Calculated properties

Task: estimate the r2SCAN+rVV10 result for Si(nPr)Cl3 adsorbed on amorphous Al2O3 with 7.2 OH per nm² (coverage 0.90 per nm², intact) (remark: one small patch, and a learned potential made the glass; the surface is metastable, as it has a lower form; at best metastable, as a reacted form is lower in r2SCAN+rVV10; a bond of the surface opens).
Answer: net Bader charge of the adsorbate 0.02 e and adsorption-induced vacuum level shift 0.35 eV

Task: estimate the detailed balance with unit sticking on rev-vdW-DF2 result for adsorbed cyclo[C(CHCH$_3$)CHCHCHCH] on the Si-terminated CoSi$_2$(111) surface (remark: this method missed its lab check on binding energies).
Answer: base-10 logarithm of the desorption rate constant in s⁻¹ at 200 °C 1.6, base-10 logarithm of the desorption rate constant in s⁻¹ at 300 °C 4.5 and base-10 logarithm of the desorption rate constant in s⁻¹ at 400 °C 6.6

Q: What does r2SCAN+rVV10 give for an M-phase (P21/c) Hf$_{0.5}$Zr$_{0.5}$O$_2$ (001) film with 6 layers of metal ions and vacuum on both sides (alternating Hf/Zr layers, NH substituted for O at 2 site(s) per 27 Å² cell on each side) (remark: the same calculation in HSE06 missed its lab check; sensitive to the arrangement of H; the k-mesh can miss a band edge)?
A: The bulk-based ionization potential (IP) of the surface with higher E$_{vac}$ is 6.22 eV and the depth of the bulk valence band maximum below the lower of the two surface vacuum levels is 5.81 eV.

Task: estimate the scalar-relativistic r2SCAN result for an isolated pair of neutral Ar and Ag atoms (lowest electronic state found, classical scattering by the repulsive part of the potential, Ag striking Ar at rest, by laboratory energy) (remark: not checked against measurements).
Answer: S$_n$ at 370 eV 587 eV Å², S$_n$ at 1110 eV 1070 eV Å², S$_n$ at 3700 eV 1930 eV Å² and S$_n$ at 11101 eV 2830 eV Å²

Task: estimate the PBE0-D4//rev-vdW-DF2 result for solid Zr(C8H8F3)2Cl2 (C8H8F3 has SMILES FC(F)(F)CC[c-]1cccc1) (molecular crystal, space group C2/c, 2 formula units per primitive cell) (remark: the same calculation in rev-vdW-DF2 missed its lab check on differences between like compounds).
Answer: sublimation energy excluding zero-point and thermal contributions 135.7 kJ mol⁻¹, enthalpy of sublimation at 298 K, estimated as the static sublimation energy minus 2RT 130.7 kJ mol⁻¹ and D4 London dispersion contribution to the sublimation energy (no vibrations) 114.5 kJ mol⁻¹

Task: estimate the HSE06 hybrid DFT result for a Si dangling bond (backed by three C) with added F near the interface of SiO2 on 4H-SiC(1-100) (0.4 Å into the 4H-SiC from interface 2) (remark: one site in one model).
Answer: total spin magnetisation in charge state 0 0.00 Bohr magnetons, shortest interatomic distance from the F atom to a bonded neighbour, Si, charge state 0 1.587 Å and Q(F) from IAO analysis, charge state 0 -0.52 e

Q: What does LAK + Boltzmann transport with a constant mean free path give for TaRuP in Pnma (r²SCAN geometry, b < a < c setting) (remark: the same calculation in r2SCAN missed its lab check; a component's sign depends on the scattering that is assumed; so anisotropic that a polycrystal's value can lie far from the mean)?
A: The low-field ordinary Hall constant at 295 K for a field applied along the a direction (positive if hole-like) is 9.04 ×10⁻¹⁰ m³/C, the 295 K ordinary Hall coeff. (low field, B along b, − for electrons, + for holes) is -2.29 ×10⁻¹⁰ m³/C, the 295 K low-field ordinary Hall coefficient (B along c, electrons negative, holes positive) is -9.77 ×10⁻¹⁰ m³/C and the ordinary R$_H$ at 295 K (low-field limit, directional average, negative if electron-like) is -1.00 ×10⁻¹⁰ m³/C.

Task: estimate the PBEsol ΔSCF on r2SCAN+rVV10 geometries result for a surface Ti atom (bonded to 5 N, and to S of the adsorbate; 0.1 Å below the adsorbate-free surface's top heavy atom) beside intact adsorbed thiophene on clean TiN(100) (at a coverage of 0.86/nm²) (remark: its lab check passed, but had no case like this; its calibration, in a metal, may not carry over).
Answer: Ti 2p3/2 core-level binding energy (CLBE, Fermi-level reference, aligned to one measured peak) 454.82 eV

Q: What does rev-vdW-DF2//r2SCAN+rVV10 give for (cyclopentadienyl)tris(dimethylamido)hafnium adsorbed on a full inhibitor layer of diethyl sulfide (bound by Et2S → C4H9S* + ½ H2; 2.7 per nm²), less one molecule per cell, on pristine Cu(111) (supercell area of 1.48 nm²) (remark: not checked against measurements)?
A: The non-dissociative adsorption energy (negative if bound) is -0.80 eV.

Q: What does r2SCAN+rVV10 give for antipolar orthorhombic (Pbca) Hf0.5Zr0.5O2 with Ga on 18.8% of the cation sites and compensating vacancies on 4.69% of the O sites (stress-free, one quasi-random Hf13Zr13Ga6O61 cell)?
A: The effective coordination number around Ga is 5.0, the average bond length l$_{av}$ of Ga is 1.965 Å, the effective coordination number around Hf is 6.6, the average bond length l$_{av}$ of Hf is 2.125 Å, the effective coordination number around Zr is 6.6 and the average bond length l$_{av}$ of Zr is 2.133 Å.

Task: estimate the r2SCAN+rVV10//rev-vdW-DF2 result for the reaction Ti(N(CH3)2)2Cl2(g) + Al(CH3)3(g) + 3/2 H2(g) → TiAl(s) + 2 CH3NCH2(g) + 3 CH4(g) + 2 HCl(g) (remark: this method missed its lab check, putting depositions too far uphill).
Answer: reaction energy (electronic) 3.58 eV, reaction free energy ΔG(T = 200 °C, p$_i$ = 1 bar for each gas) 1.51 eV, reaction free energy ΔG(T = 300 °C, p$_i$ = 1 bar for each gas) 1.10 eV and reaction free energy ΔG(T = 400 °C, p$_i$ = 1 bar for each gas) 0.69 eV

Q: What does binary-encounter-Bethe (BEB) theory on Hartree-Fock orbitals with an ωB97M-V threshold give for gaseous C7F8 (name: octafluorotoluene)?
A: The maximum total ionisation cross section by electron impact is 16.5 Å².

Q: What does RPBE on r2SCAN+rVV10 geometries give for a wurtzite AlN(0001) film sandwiched between Si-terminated CoSi$_2$(001) electrodes under short-circuit conditions (8-cation-layer film, CaF2-type CoSi$_2$ strained to the film lattice, abrupt monodomain model) (remark: the same calculation in HSE06 missed its lab check; an electrode reconstructed)?
A: The conduction-band offset from the electrode Fermi level (P away from the interface) is 1.23 eV, the Schottky barrier for electrons Φ$_{Bn}$ (P toward the contact) is 2.33 eV, the p-type Schottky barrier with polarisation pointing away from the interface is 3.14 eV and the E$_F$ − E$_V$ at the interface that the polarisation points towards is 2.04 eV.

Q: What does r2SCAN meta-GGA give for polar o-ZrO$_2$ with 6.25% of the cations replaced by Ge (+2% biaxially strained (111) film, disorder represented by a single Zr$_{30}$Ge$_2$O$_{64}$ SQS, concerted polarization flip, polar and spacer layers exchanging roles) (remark: the same calculation in r2SCAN+rVV10 missed its lab check; the polar phase is strongly distorted; real films switch at far lower fields)?
A: The intrinsic coercive field from the maximum slope of the switching path, forward is 3.0 MV/cm and the intrinsic coercive field from max. dE/dP along the path, backward switching is 3.0 MV/cm.

Task: estimate the r2SCAN+rVV10 result for Y-doped polar orthorhombic (Pca2_1) ZrO$_2$ with Y on 6.25% of cation sites, compensating vacancies on 1.56% and uncompensated vacancies on 3.12% of the O sites (cell and ions relaxed to zero stress, single Zr$_{30}$Y$_2$O$_{61}$ SQS cell) (remark: not checked against measurements).
Answer: a 5.268 Å, lattice constant b 5.071 Å and lattice parameter c 5.100 Å

Task: estimate the LAK on r2SCAN geometries result for a Zn atom (neighbours O at 1.85, 1.93 and 1.99 Å; nearest metal Zn at 2.96 Å; 1.96 Å from the defect) at an O vacancy (charge +1; the missing O was bonded to 1 Ga and 2 Zn; nearest metals Ga at 1.7 Å, Zn at 2.0 Å, Zn at 2.1 Å, Zn at 3.0 Å and Ga at 3.5 Å) in amorphous In-Ga-Zn-O (In:Ga:Zn = 2:1:3) (remark: a learned potential made the glass; this form is never the stable one in HSE06).
Answer: spin-up minus spin-down s-electron count in the atomic PAW sphere 0.007 electrons, p-electron spin moment of the atom within its PAW sphere 0.015 electrons and l = 2 spin population in the atom's PAW augmentation sphere 0.010 electrons

Task: estimate the r2SCAN+rVV10//rev-vdW-DF2 result for the reaction CH$_2$C(C)CH* + O* → CH$_2$C(C)C* + OH* on the Ru(10$\bar{1}$5) surface (remark: the same calculation in rev-vdW-DF2 missed its lab check).
Answer: ΔE‡ from the separately adsorbed reactants 1.58 eV

Task: estimate the RPBE//rev-vdW-DF2 result for the reaction Rh(acac)(cod)* + O* → Rh(acac)* + cyclo[CH(O)CH2CH2CHCHCH2CH2CH]* on Rh(211) (acac: acetylacetonate, cod: 1,5-cyclooctadiene) (remark: this method puts whole depositions too far uphill).
Answer: reaction energy relative to isolated adsorbed species, without coadsorbate interactions -0.26 eV

Task: estimate the r2SCAN ΔSCF result for a Ga atom (neighbours O at 1.81, 1.84 and 1.94 Å; H at 1.54 Å; nearest metal In at 2.94 Å; 1.54 Å from the defect) at an O vacancy holding one H (charge -1; as H on metal; the missing O was bonded to 2 In and 1 Ga; nearest metals In at 1.8 Å, Ga at 2.1 Å, In at 2.4 Å, In at 3.5 Å and Ga at 3.5 Å) in amorphous InGaZnO4 (cooled at 270 K/ps) (remark: not checked against measurements; a learned potential made the glass; it may ionize in a larger cell; metals trap two of the electrons, and in HSE06 such forms are almost never as stable as charge +1; without the cell's charged background, about 0.2 eV higher per unit of positive charge).
Answer: Ga 2p core-level shift (CLS) from the mean Ga binding energy in the pristine film -0.34 eV

Task: estimate the HSE06 (partly with r2SCAN force constants) + T-matrix result for P on N's site in beta-Si3N4 in P63/m (6h N site, charge +1, 1 unpaired electron) (remark: not checked against measurements; the defect's scattering is probably a little low; a weak resonance can come from the cell's size; leaves out scattering by the defect's spin or reorientation; this method makes the pure crystal's conductivity far too high).
Answer: phonon frequency at the scattering resonance 2.8 THz

Task: estimate the r2SCAN+rVV10//rev-vdW-DF2 result for the (110) surface of HfSi in Pnma (outer planes as cut: Si/Hf/Hf/Si at depths of 0.0/0.4/0.9/1.4 Å, axes: 6.9 × 3.8 × 5.2 Å) (remark: not checked against measurements).
Answer: surface energy 2.17 J/m2

Q: What does r2SCAN meta-GGA give for Re at the Al position (Re$_\text{Al}$) in aluminum nitride (net charge: +2, number of unpaired electrons: 2)?
A: The radial distance R of the 3 nearest N atoms from Re is 1.92 Å, the stretching force constant between rhenium and each of its 3 nearest nitrogen atoms is 18.0 eV/Å², the d(Re–N) for the 4th nearest N atom is 1.98 Å and the Re–N stretching force constant for the 4th nearest N atom is 13.1 eV/Å².

Task: estimate the r2SCAN+rVV10 result for O-adsorbed Al(110) (θ = 26.7 O/nm², initially adsorbate-free surface) (cell area 0.90 nm²) (remark: a rebuilt layer, which a real surface needn't reach; from a provisional projection).
Answer: average O-Al ICOHP for added O bonded to 3 Al (at least one of them more than 0.6 Å above the O) -5.54 eV and mean ICOBI bond order of O–Al bonds for an added O atom bound to 3 Al with at least one of them over 0.6 Å higher than itself 0.51

Task: estimate the B2GP-PLYP-D3(BJ)//ωB97X-D3(BJ) result for the gas-phase ion-pair dissociation e⁻ + ReO$_3$H → ReO$_2$H⁺ + O⁻ + e⁻ (remark: not checked against measurements).
Answer: thermochemical onset at 0 K 14.67 eV